First-principles data

r²SCAN gives L21 AlRu2Nb (+1.6% [001] uniaxial strain, lateral dimensions fixed) a mean distance to the nearest neighbour of 2.679 Å, a shortest distance from Ru to its first shell of neighbours of 2.679 Å and a longest distance from Ru to its first shell of neighbours of 2.679 Å. PBEsol predicts that rhombohedral CuAlSn2O6 (copper aluminum tin oxide) [#146] has a volume of 10.9 Å³ per atom. LDA predicts that ScPdGa5 [P4/mmm] has a density of states within about 0.2 eV of the Fermi level of 0.329 states/eV per atom. r²SCAN+rVV10 predicts that monoclinic Ga4Si3GeTe4 [#8] has a density of 4.876 g/cm³, a mean distance to the nearest neighbour of 2.478 Å, a lattice constant a of 23.38 Å, a lattice constant b of 4.002 Å, a lattice constant c of 6.921 Å and a β of the conventional cell of 95.66 °. HSE06+D3(BJ) gives As4O2S2TeSe [Cm] an electron effective mass of 0.30 electron masses. PBEsol predicts that 2H-GaCuO2 [#194] has a formation energy of -1.41 eV per atom. HISS predicts that orthorhombic In3Pd3Pt3Sc2Zr [#44] (+2% equibiaxial strain in (100), other strain components zero) has a calculated band gap of 0.00 eV. r²SCAN gives cubic NiGaAs (nickel gallium arsenide) [#216] a density of 7.364 g/cm³, a mean distance to the nearest neighbour of 2.460 Å, a lattice constant a of 5.682 Å and a mean distance from the Ga site to its 4 nearest neighbours of 2.460 Å. HSEsol predicts that cubic MgPtPdSi (magnesium platinum palladium silicide) [#216] has an elastic constant C44 of 43.54 GPa, a Poisson's ratio (Hill average) of 0.413, a longitudinal speed of sound in a polycrystal of 4.559 km/s, a transverse speed of sound in a polycrystal of 1.758 km/s and an elastic Debye temperature of 245.6 K. r²SCAN+D3(BJ)-ATM gives La2HfZrO7 [Cm] a mean electronic relative permittivity of 3.556 and a long-wavelength refractive index (mean over directions) of 1.886. LDA gives cubic Ir-Ga compound Ir7Ga [#225] a density of states within about 0.2 eV of the Fermi level of 0.831 states/eV per atom. HSE06 predicts that orthorhombic V-Rh-Cu compound VRh2Cu [#40] has a density of states within about 0.2 eV of the Fermi level of 0.311 states/eV per atom.